Al₂Te₃ (Cmc2₁) was studied in DD-r²SCANH with spin-orbit coupling, where its bandgap difference (lowest direct − fundamental, DD-r2SCANH) equals 0.32 eV.

Within DD-r²SCANH with spin-orbit coupling, W₂HfN₄ (Pbcn) is found to have a bandgap difference (lowest direct − fundamental, DD-r2SCANH) of 0.32 eV.

O3-ScNaO₂ was studied in DD-r²SCANH, where its bandgap difference (lowest direct − fundamental, DD-r2SCANH) equals 0.74 eV.

Within DD-r²SCANH with spin-orbit coupling, HfGe₂MoTe₃O₂F₁₆ (C2) is found to have a bandgap difference (lowest direct − fundamental, DD-r2SCANH) of 0.02 eV.

sulvanite-type VCu₃Te₄ (P4̄3m) was studied in DD-r²SCANH with spin-orbit coupling, where its bandgap difference (lowest direct − fundamental, DD-r2SCANH) equals 0.30 eV.

Within DD-r²SCANH with spin-orbit coupling, CdZnTe2 (P-4m2) is found to have a bandgap difference (lowest direct − fundamental, DD-r2SCANH) of 0.00 eV.

V₅Nb₃O₂₀ (P4) was studied in DD-r²SCANH with spin-orbit coupling, where its bandgap difference (lowest direct − fundamental, DD-r2SCANH) equals 0.03 eV.

TiHfSr₂O₆ (P2₁/c) was studied in DD-r²SCANH with spin-orbit coupling, where its bandgap difference (lowest direct − fundamental, DD-r2SCANH) equals 0.02 eV.

Within DD-r²SCANH with spin-orbit coupling, CaSrSiO₄ (Pnma) is found to have a bandgap difference (lowest direct − fundamental, DD-r2SCANH) of 0.09 eV.

CuGaSiTe4 (I-4) was studied in DD-r²SCANH with spin-orbit coupling, where its bandgap difference (lowest direct − fundamental, DD-r2SCANH) equals 0.47 eV.

Ga₃In₅Cd₃HgS₁₆ (R3m) was studied in DD-r²SCANH with spin-orbit coupling, where its bandgap difference (lowest direct − fundamental, DD-r2SCANH) equals 0.03 eV.

Within DD-r²SCANH with spin-orbit coupling, LuCuTeSe (P3m1) is found to have a bandgap difference (lowest direct − fundamental, DD-r2SCANH) of 0.93 eV.

Within DD-r²SCANH with spin-orbit coupling, MgZrS3 (R-3) is found to have a bandgap difference (lowest direct − fundamental, DD-r2SCANH) of 0.40 eV.

Within DD-r²SCANH with spin-orbit coupling, Nb₈SrO₁₄ (Pbam) is found to have a bandgap difference (lowest direct − fundamental, DD-r2SCANH) of 0.01 eV.

Mo₂WTa₂O₁₄ (R3̄m) was studied in DD-r²SCANH with spin-orbit coupling, where its bandgap difference (lowest direct − fundamental, DD-r2SCANH) equals 0.00 eV.

Within DD-r²SCANH with spin-orbit coupling, ThCu₂Ba₂Se₅ (C2/m) is found to have a bandgap difference (lowest direct − fundamental, DD-r2SCANH) of 0.15 eV.

Within DD-r²SCANH with spin-orbit coupling, Mg₄TeSe₃ (R3̄m) is found to have a bandgap difference (lowest direct − fundamental, DD-r2SCANH) of 1.00 eV.

Within DD-r²SCANH, CaB₄O₇ (Pmn2₁) is found to have a bandgap difference (lowest direct − fundamental, DD-r2SCANH) of 0.34 eV.

Within DD-r²SCANH with spin-orbit coupling, MoWBa₂O₈ (I4̄) is found to have a bandgap difference (lowest direct − fundamental, DD-r2SCANH) of 0.07 eV.

Mg₂CaTe₃ (P6₃/mmc) was studied in DD-r²SCANH with spin-orbit coupling, where its bandgap difference (lowest direct − fundamental, DD-r2SCANH) equals 0.57 eV.

Within DD-r²SCANH with spin-orbit coupling, AcSCl (F4̄3m) is found to have a bandgap difference (lowest direct − fundamental, DD-r2SCANH) of 0.10 eV.

GaPbLiF₆ (P3̄1c) was studied in DD-r²SCANH with spin-orbit coupling, where its bandgap difference (lowest direct − fundamental, DD-r2SCANH) equals 0.06 eV.

Within DD-r²SCANH with spin-orbit coupling, Al₁₂LaSrBaLi₄CsN₁₆ (I4̄) is found to have a bandgap difference (lowest direct − fundamental, DD-r2SCANH) of 0.09 eV.

ZnHfN2 (P3m1) was studied in DD-r²SCANH with spin-orbit coupling, where its bandgap difference (lowest direct − fundamental, DD-r2SCANH) equals 0.37 eV.